Calculated properties

| Compound | Space group | Case | Method | Remark | IP [eV] |
|---|---|---|---|---|---|
| Cu2ZnGeS2Se2(010) | Pmn2_1 | t_film = 13.2 Å | WC | - | 5.1 |
| Sn3S4Se2 | R3 | 2D slab, 1L | HISS | doubtful | 7.2 |
| BeZn3Te4(100) | I-42m | t_film = 6.0 Å | HISS | - | 6.0 |
| Na2AuCoO4(010) | Amm2 | t_film = 9.0 Å | HSE06 hybrid DFT | not the ground state | 5.6 |
| PtTe | - | thin (101)-oriented layer, roughly 14 Å in thickness, outermost Te sites occupied by S | HISS | - | 6.0 |
| ordered In0.5Ga0.5Bi(110) | I-42d | t_film = 6.9 Å | BEEF-vdW | - | 4.4 |
| NiGeO3(0001) | R-3 | t_film = 4.5 Å | HISS | - | 7.3 |
| ordered Sr0.8Ca0.2S(100) | I4/mmm | t_film = 4.2 Å | HSE06 hybrid DFT | - | 5.3 |
| half-Heusler NbCoGe(110) | - | t_film = 10.0 Å | HISS | - | 4.5 |
| MgNi3F8 | R-3m | 2D slab, 2 layers thick | OFR2 | - | 7.2 |
| ordered InSe0.5S0.5(110) | Pmn2_1 | t_film = 7.6 Å | DFT (PBEsol) | - | 5.6 |
| Cd2CuP2O8 | P-1 | (001) surface, 6.5 Å film | r2SCAN meta-GGA | - | 6.8 |
| SnHg3Se4 | Pmn21 | (110) surface, 11.4 Å film | SCAN+rVV10 | - | 4.9 |
| ZrTi2Sn2Se10 | - | sheet | N12 | - | 5.3 |
| InGa3BP5 | R3m | (11-20) surface, 7.6 Å film | r2SCAN meta-GGA | - | 5.5 |
| β-SrCN2(10-10) | - | t_film = 3.4 Å | DFT (PBEsol) | - | 4.1 |
| trirutile MgBi2O6(001) | - | t_film = 19.6 Å | HISS+SOC | - | 8.6 |
| ordered Hf0.6Zr0.4Se2 | - | substitutional Sn on the Zr site in a sheet, substituted fraction x = 1/4 | WC | - | 5.7 |
| CdSnHg2Se4(010) | Pmn2_1 | t_film = 15.0 Å | HSE12s | doubtful: the k-mesh, or the interpolation on it, may be too coarse | 4.9 |
| LaBiO4 | C2/c | (001) surface, 6.2 Å film | r²SCAN+D3(BJ)-ATM | - | 5.7 |
| BaBiBO4(110) | C2/m | t_film = 9.5 Å | DFT (PBEsol) | - | 5.3 |
| Ca2AgAuAs2(11-20) | P-6m2 | t_film = 8.8 Å | HSE12s | doubtful: this k-mesh is coarse for a metal | 4.4 |
| BeHg3Te4(100) | I-42m | t_film = 15.7 Å | HSE06 hybrid DFT | doubtful: the cells may differ in a second way, such as a distortion that only some of them made, so their differences needn't come from the stated change | 5.4 |
| Pb4SnSe4Te | R-3m | (11-20) surface, 4.3 Å film | DFT (PBEsol) | - | 4.7 |